{"formula": "MnFe2Pb3", "sg": "Cmmm", "xc": "r2SCAN+rVV10", "formation enthalpy [eV/atom]": 0.23}
{"formula": "CsK2AsO4", "sg": "I-42m, No. 121", "xc": "WC", "remark": "doubtful: it includes the strain energy of another functional's geometry", "formation enthalpy [eV/atom]": -1.69}
{"formula": "PuPd", "sg": "Pnma, No. 62", "xc": "PET-OMat-S (machine-learned potential)", "formation enthalpy [eV/atom]": -0.51}
{"formula": "Y3ZrIr2Rh2", "sg": "P4mm, No. 99", "xc": "r2SCAN", "formation enthalpy [eV/atom]": -0.92}